Calculated properties

Q: What does r2SCAN give for Nb2RuMo4 [R3m]?
A: The density is 9.981 g/cm³, the mean distance to the nearest neighbour is 2.731 Å, the lattice constant a is 4.478 Å, the lattice constant c is 19.28 Å and the mean distance from the Ru site to its 8 nearest neighbours is 2.753 Å.

Q: What does HSE06 give for C1 Mo1 [No. 63] (remark: without LO-TO splitting)?
A: The highest zone-center phonon frequency is 564 cm⁻¹.

Q: What does r2SCAN give for Rh2In2Sn [P-3m1]?
A: The lattice constant a is 4.459 Å, the lattice constant c is 5.551 Å, the density is 9.628 g/cm³, the mean distance to the nearest neighbour is 2.718 Å, the shortest distance from Rh to its first shell of neighbours is 2.695 Å and the longest distance from Rh to its first shell of neighbours is 3.030 Å.

Task: estimate the r2SCAN+rVV10+SOC result for Cd1 Na1 P1 [No. 194].
Answer: mean electron effective mass 0.08 electron masses